Computed values

formula  symmetry  system  method  remark  result
scission of surface-bound Co(CO)$_3$(NO) into surface-bound Co(CO)$_2$(NO) and CO on the Co/Si termination of CoSi$_2$(110)  -  -  optB88-vdW//rev-vdW-DF2  the same calculation in rev-vdW-DF2 missed its lab check; a bond is so stretched that an adsorbate may be little more than its pieces; a ligand is bound by another atom than usual; the barrier may be far too high, as the path may not begin at the reactant's lowest pose; it probably has a faster way to split; the saddle is mainly another motion than the bond's breaking  activation energy from the adsorbed reactant 0.55 eV
clean Rh(111)  -  ordered monolayer of the amine C6H7N (R-NH2 → RNH2*, R = phenyl)  BEEF-vdW on rev-vdW-DF2 geometries  this kind of calculation missed its lab check; at one density or more, not every molecule is bonded to the surface  most stable coverage by energy per molecule (among 3.22, 4.02 and 4.6) 3.22 molecules/nm²
cubic trimolybdenum silicide (Mo$_3$Si)  Pm-3n  interstitial sulfur atom ($\mathrm{S_{i}}$), most stable site, S next to 1 Si and 4 Mo, host Si displaced off the lattice sites  r²SCAN  -  S vibrational energy ħω (lowest of three modes, frozen host lattice) 38 meV; intermediate ħω of the three localized S modes in a rigid host lattice 50 meV; highest S vibrational frequency ħω in the rigid-lattice approximation 67 meV
H-terminated 4H-SiC(000-1) (one H per surface C atom)  -  etch step (*Si)3CH + H(g) → (*Si)2CH2 + *Si• (H• breaking the C-Si back bond, from the C side), 0.98 nm² cell  transition-state theory on HSE06-D3(BJ)//r2SCAN+rVV10 with a ωB97M-V cluster correction  r2SCAN+rVV10 missed its lab check on barriers; a lower path may exist; on the hexagonally stacked one of this polytype's two terraces; semilocal DFT tends to lower or remove radicals' barriers  log10 of the reaction rate per free site in s⁻¹ from the gas phase at 1 Torr and 25 °C -17.8; log10 of the reaction rate per free site in s⁻¹ from the gas phase at 1 Torr and 250 °C -7.9; log10 of the reaction rate per free site in s⁻¹ from the gas phase at 1 Torr and 600 °C -2.7
Zn-S bond oxidation in an aqueous medium with H$_2$O$_2$ as the oxidizing agent (ZnS represented by a Zn(OH)(H$_2$O)$_2$-SH cluster)  -  3 further explicit waters, etchant at 1 mol/L, multistep oxidation  LC-ωPBE-D3(BJ)/SMD//B3LYP-D4  this method missed its lab check; the metal has fewer neighbors than in many solids, so may react far more easily than its film; the metal may hold too few waters; ωB97M-V's barriers on metals are below measured ones  ΔG‡(25 °C, largest rise from reactants or any earlier minimum) 151.9 kJ mol⁻¹; log10 of the Eyring rate constant per bond (s⁻¹) at 25 °C and 1 M etchant -13.8
zinc-blende SiGe  F-43m  interstitial vanadium (V, which isn't a vacancy), an ordered alloy, charge 0, spin 1/2, about C3v symmetry, nucleus: Si with 4 Ge at 2.40 Å, 8.21 Å from the atom with the most spin, mean of 6 alike  r2SCAN on HSE06 geometries  the ground state is unsure  Voronoi atomic spin population ρ -0.003 electrons
O_i near SiO$_2$ on polar-face 4H-SiC (model 3)  -  0.3 Å into the 4H-SiC from interface 1, the Si face, (0001), of 4H-SiC against SiO2, bonded to 2 Si at charge 0, bonded to 2 Si at charge -2  r²SCAN  one site in one model; the defect moves or rebonds away from this site; its depth differs with its charge; the same calculation in HSE06 missed its lab check  E(0/-2) − E$_V$ in terms of the 4H-SiC valence band edge 1.02 eV
OsAl  Pm-3m  Au migration by the vacancy mechanism, on Os's site, paired with a vacancy of Os  RPBE on r2SCAN geometries  not checked against measurements; an upper bound; activation energies built on it missed their lab check  migration energy for three-dimensional diffusion 2.97 eV; highest saddle-point energy for solute jumps, relative to the most stable solute–vacancy pair 2.00 eV
the gas-phase addition OsO4 + HF → OsO3(OH)F  -  -  PBE0-D3(BJ)//ωB97X-D3(BJ)  not checked against measurements  298 K reaction enthalpy 56.0 kJ mol⁻¹
Pb2ZrTiO6  R3m  Rh on Pb's site, on the 3a site with 9 O neighbours at a mean 2.77 Å  r²SCAN  the spin is unsure  number of unpaired electrons per defect of charge +4 3; number of unpaired electrons per defect of charge +2 1; number of unpaired electrons per defect of charge +1 0.0; number of unpaired electrons per defect of charge 0 1; number of unpaired electrons per defect of charge -1 0.0; local magnetic moment on the Rh atom in charge state +4, within its PAW sphere 1.64 μ_B
AlH(CH3) adsorbed on Al/Sc-terminated Al3Sc(111) precovered with 2.5 (MeCp) per nm²  -  2.03 nm² cell  r2SCAN+rVV10//rev-vdW-DF2  the same calculation in rev-vdW-DF2 missed its lab check on clean surfaces; the surface itself rearranges; an adsorbed state may be short-lived; may include a further rebuilding of the surface; the clean surface's cell may differ in width  ΔE$_{ads}$ relative to the clean surface (positive = weaker adsorption) 0.21 eV
a Ga dangling bond (backed by three N) with added SH near the interface of Al2SiO5 on GaN(0001)  -  0.8 Å into the GaN from interface 1, the Ga face, (0001), of GaN against Al2SiO5  HSE06  one site in one model; the site was built around H, so may be tight; a lower structure may be missing; the passivant also bonds to other atoms; includes a wider rearrangement of the stack; its depth differs with its charge; not checked against measurements  E$_b$(SH) relative to the isolated SH radical, E$_b$ > 0 if bound, E$_F$ = E$_V$ of GaN 1.78 eV; energy released on binding a free SH radical, Fermi level at the middle of the GaN band gap 0.17 eV